First-principles data

compound & space group & method & K_0 [GPa] \\
\hline
hexagonal Sc₃CoAl₃Si₂ & No. 189 & DFT (r2SCAN) & 115 \\
tetragonal Sr₂ScO₃I & No. 129 & r²SCAN+rVV10 & 47 \\
monoclinic NaZnH₃ & No. 15 & DFT (r2SCAN) & 23 \\
monoclinic CsHgSbTe₃ & No. 11 & r²SCAN+rVV10 & 17 \\
cubic Cs₂ZnFe(CN)₆ & No. 225 & r²SCAN+rVV10 & 65 \\
sulvanite-type Cu₃TaSe₄ & No. 215 & DFT (r2SCAN) & 38 \\
Th3Ni2RuAl3 & P-62m & DFT (r2SCAN) & 112 \\
orthorhombic U₂O₅ & No. 63 & r²SCAN+U & 180 \\